Computed values

AlGa3Ir4 (P4/mmm, no. 123); DFT (r2SCAN); mean Bader atomic volume of iridium 19.1 Å³; mean Bader atomic volume of gallium 9.8 Å³; mean Bader atomic volume of aluminum 4.2 Å³
Ba4Pd3NbO12 (R-3m); DFT (r2SCAN); mean Bader atomic volume of barium 22.5 Å³; mean Bader atomic volume of palladium 11.0 Å³; mean Bader atomic volume of niobium 8.8 Å³; mean Bader atomic volume of oxygen 12.6 Å³
UTiCl6 (C2/m); r2SCAN+U+rVV10; mean Bader atomic volume of uranium 19.6 Å³; mean Bader atomic volume of titanium 10.8 Å³; mean Bader atomic volume of chlorine 30.2 Å³
YRuGa5 (P4/mmm); DFT (r2SCAN); mean Bader atomic volume of yttrium 15.0 Å³; mean Bader atomic volume of ruthenium 19.6 Å³; mean Bader atomic volume of gallium 18.3 Å³
As2BaSe4 (Cc, no. 9); r2SCAN+rVV10; mean Bader atomic volume of barium 28.6 Å³; mean Bader atomic volume of arsenic 21.4 Å³; mean Bader atomic volume of selenium 32.2 Å³
C14H8Br2F2O2 (P21/c, no. 14); r2SCAN+rVV10; mean Bader atomic volume of carbon 9.9 Å³; mean Bader atomic volume of hydrogen 6.3 Å³; mean Bader atomic volume of oxygen 14.5 Å³; mean Bader atomic volume of bromine 34.4 Å³; mean Bader atomic volume of fluorine 15.0 Å³
BaGa9Ru2 (P6/mmm, no. 191); DFT (r2SCAN); mean Bader atomic volume of barium 27.2 Å³; mean Bader atomic volume of ruthenium 18.6 Å³; mean Bader atomic volume of gallium 18.1 Å³
GeV5 (Cmmm, no. 65); DFT (r2SCAN); mean Bader atomic volume of vanadium 12.4 Å³; mean Bader atomic volume of germanium 18.0 Å³
BaAgSF (P4/nmm); DFT (r2SCAN); mean Bader atomic volume of silver 19.1 Å³; mean Bader atomic volume of barium 24.2 Å³; mean Bader atomic volume of sulfur 26.4 Å³; mean Bader atomic volume of fluorine 14.7 Å³
Co2NiSc5 (I4/mcm, no. 140); DFT (r2SCAN); mean Bader atomic volume of scandium 13.0 Å³; mean Bader atomic volume of cobalt 23.6 Å³; mean Bader atomic volume of nickel 33.4 Å³
BiCaCr2O8 (F222, no. 22); r2SCAN+U; mean Bader atomic volume of calcium 11.5 Å³; mean Bader atomic volume of bismuth 16.1 Å³; mean Bader atomic volume of chromium 7.3 Å³; mean Bader atomic volume of oxygen 15.5 Å³
Mg6SrY5 (Immm, no. 71); DFT (r2SCAN); mean Bader atomic volume of strontium 22.4 Å³; mean Bader atomic volume of yttrium 25.1 Å³; mean Bader atomic volume of magnesium 33.4 Å³